DFT results

hydrogen-covered silicon (001)-2×1 surface with its in-plane lattice parameter changed by −3.0%, reaction GeH4(g) + H* → GeH3* + H2(g) (exchange with a surface group; the two bonds swap partners) at a surface Si atom, 2.22 nm² cell by transition-state theory on RPBE//r²SCAN+rVV10 (remark: not checked against measurements; a lower path may exist) => log10 of the rate of crossing the barrier in s⁻¹ (from the gas at 1 Torr, per free site, 400 °C) -17.8, log10 of the rate of crossing the barrier in s⁻¹ (from the gas at 1 Torr, per free site, 600 °C) -12.9, log10 of the rate of crossing the barrier in s⁻¹ (from the gas at 1 Torr, per free site, 800 °C) -9.7, log10 of the rate of crossing the barrier in s⁻¹ (from the gas at 1 Torr, per free site, 1000 °C) -7.5
amorphous InGaZnO4 with a low mass density of 5.24 g cm⁻³, O atom (bonded to 3 In and 1 Zn; 3.86 Å from the defect) at an O vacancy holding one H (charge +1; as H on metal; the missing O was bonded to 2 In, 1 Ga and 1 Zn; nearest metals Ga at 1.8 Å, Zn at 2.0 Å, In at 2.5 Å, In at 3.1 Å and In at 3.7 Å) by r2SCAN (remark: not checked against measurements; a learned potential made the glass; without the cell's charged background, about 0.2 eV higher per unit of positive charge; with the core hole its sign may differ) => initial-state O 1s binding-energy shift (relative to its element's mean in the defect-free film) 0.18 eV, initial-state O 1s binding-energy shift (relative to the same atom without the defect) -0.05 eV